DFT results

At the PBE+rVV10L level, a sheet of mackinawite (FeS) (space group P4/nmm) (2 layers) (remark: doubtful) shows a density of states within about 0.2 eV of the Fermi level of 0.529 states/eV per atom. According to WC, the (001) surface plane of LaNiSi2 (space group Cmcm) (8.2 Å film) has a density of states within about 0.2 eV of the Fermi level of 0.621 states/eV per atom. According to r2SCAN, the (010) surface of Lu2AlGaB8 (space group Amm2) (4.6 Å film) has a density of states within about 0.2 eV of the Fermi level of 0.366 states/eV per atom. According to PBE, the (0001) surface plane of Zr3N2 (space group R-3c) (7.9 Å film) (remark: doubtful) has a density of states within about 0.2 eV of the Fermi level of 0.579 states/eV per atom. At the rev-vdW-DF2 level, a sheet of Hf3S2Se2Te2 (space group C2/m) (2 layers) (remark: doubtful: the average over energy may be far from the value at the Fermi level itself, and can even change the other way) shows a density of states within about 0.2 eV of the Fermi level of 0.088 states/eV per atom. According to revPBE, TiVSi4 (space group Amm2) has a density of states within about 0.2 eV of the Fermi level of 0.541 states/eV per atom. At the PBE level, the (0001) surface of rhombohedral Bi (space group R-3m) (15.3 Å film) (remark: doubtful) shows a density of states within about 0.2 eV of the Fermi level of 0.122 states/eV per atom. According to LDA, rutile vanadium dioxide has a density of states within about 0.2 eV of the Fermi level of 0.774 states/eV per atom. At the LDA level, the (11-20) surface plane of alpha-titanium (10.3 Å film) (remark: doubtful) shows a density of states within about 0.2 eV of the Fermi level of 1.212 states/eV per atom. At the LDA level, a two-dimensional crystal of tetragonal iron(II) telluride (space group P4/nmm) (4 layers) shows a density of states within about 0.2 eV of the Fermi level of 0.849 states/eV per atom, a spin polarisation near the Fermi level of -6.46 % and a largest spin moment on one atom of 1.883 μB. At the PBE level, the (110) surface plane of Ni3Sn4 (space group C2/m) (7.8 Å film) shows a density of states within about 0.2 eV of the Fermi level of 0.675 states/eV per atom. At the revPBE level, Ag3In (space group P-6m2) (remark: doubtful) shows a density of states within about 0.2 eV of the Fermi level of 0.332 states/eV per atom and a mean Fermi velocity of 9.634 10⁵ m/s.